Calculated properties

| Crystal | Case | Theory | Remark | Impurity segregation energy with respect to the substitutional position in bulk Cu (negative = attractive) [eV] |
|---|---|---|---|---|
| Ni in fcc Cu at the Σ = 11 symmetric tilt boundary, GB plane (332), rotation axis [1-10] | Cu substitutional site, 3.6 Å off the boundary plane, 1 solute/1.20 nm² | r2SCAN | this method missed its lab check | 0.06 |